Computed values

ZnSiO3 (Ibam); GGA-PBEsol; lattice parameter a 9.353 Å; cell length b 10.91 Å; lattice parameter c 5.488 Å; mass density 3.355 g/cm3; mean NN distance 1.689 Å; d_min(Si–first shell) 1.626 Å; vs experiment: ZnSiO3 (ilmenite, R-3): density 5.253 g/cm³ (X-ray density, powder X-ray diffraction)
YNbO4 (yttrium niobium oxide) (P-4m2, no. 115), at 4 GPa; GGA-PBEsol; lattice parameter a 3.536 Å; lattice parameter c 5.292 Å; mass density 6.168 g/cm3; mean NN distance 2.085 Å; d_min(Y–first shell) 2.158 Å; maximum distance from Y to its first-shell neighbors 2.158 Å; vs experiment: YNbO4 (β-fergusonite, C2/c) at ambient pressure: density 5.57 g/cm³ (calculated from cell)
Li2CoCr3O8 (lithium cobalt chromium oxide) (P-1, no. 2); PBE+U; lattice parameter a 5.751 Å; cell length b 5.792 Å; lattice parameter c 5.859 Å
ordered In0.5Ga0.25Al0.25N (P3m1, no. 156), -1.6% biaxial strain in the (0001) plane; GGA-PBEsol; lattice parameter a 3.279 Å; lattice parameter c 22.10 Å; mass density 6.173 g/cm3; mean NN distance 1.971 Å; d_min(Ga–first shell) 1.915 Å; maximum distance from Ga to its first-shell neighbors 1.995 Å
MnZnSe2 (manganese zinc selenide) (C2/m, no. 12); GGA-PBEsol; lattice parameter a 6.560 Å; cell length b 3.763 Å; lattice parameter c 6.038 Å; mass density 6.202 g/cm3; mean NN distance 2.648 Å; conventional unit-cell parameter β 90.11 degrees; vs experiment: Zn0.5Mn0.5Se (alloy, wurtzite, P63mc): density 4.7869 g/cm³ (X-ray density, X-ray diffraction)
In4NP3 (Amm2, no. 38); LDA; lattice parameter a 3.954 Å; cell length b 7.967 Å; lattice parameter c 11.23 Å; mass density 5.315 g/cm3; mean NN distance 2.341 Å
PtVSi (platinum vanadium silicide) (P63/mmc, no. 194), +0.75% biaxial strain in the (0001) plane; GGA-PBEsol; lattice parameter a 4.234 Å; lattice parameter c 5.257 Å; mass density 11.15 g/cm3; mean NN distance 2.506 Å; d_min(Si–first shell) 2.445 Å; maximum distance from Si to its first-shell neighbors 2.776 Å
LiFeVO4 (Cmcm); PBE+U; lattice parameter a 5.859 Å; cell length b 8.676 Å; lattice parameter c 6.345 Å